DFT results

Within ωB97X-D3(BJ), the pre-reaction complex of the gas-phase ligand exchange MoH(O)2Cl + BH3 → MoH2(O)2 + BH2Cl (calculated as a singlet) is found to have a r(Mo–Cl) of the scissile bond of 2.25 Å, a Mayer bond order of the reaction's scissile Mo–Cl bond of 1.03, a r(B–H) of the scissile bond of 1.52 Å, a Mayer bond order of the reaction's scissile B–H bond of 0.28, a Mo-H internuclear distance for the bond formed in going from reactants to products of 1.75 Å and a Mo-H MBO (bond formed on reaction) of 0.66.
Within HSE06-D3(BJ)//r2SCAN+rVV10, the etch step (*C)3CF + F(g) → (*C)2CF2 + *C• (F• breaking the C-C back bond) on diamond(111) with a full monolayer of F on the top C atoms, one each (cell area 0.88 nm²) (remark: not checked against measurements; its electronic state is in doubt) is found to have a reaction energy relative to the separated reactants of 4.81 eV.